{"formula": "Ga3S4", "sg": "Pnnm", "xc": "DD-RSH-CAM with spin-orbit coupling", "calculated band gap [eV]": 3.14}
{"formula": "NaCa3Pd4N4", "sg": "P4/mmm", "xc": "r²SCAN+rVV10", "mean atomic volume [Å3/atom]": 16.0}
{"formula": "Sn4Nb2Sb", "sg": "P4/mbm", "xc": "DFT (r2SCAN)", "mean atomic volume [Å3/atom]": 22.8}
{"formula": "AuCsTe", "sg": "Pmma", "case": "temperature: 600, doping: 20", "xc": "a constant relaxation time in r²SCAN with spin-orbit coupling", "constant-relaxation-time thermoelectric power for 10²⁰ electrons/cm³ at 600 K [uV/K]": -109, "Seebeck coefficient at 600 K and a hole concentration of 10²⁰ cm⁻³ in the constant relaxation time approximation [uV/K]": 206}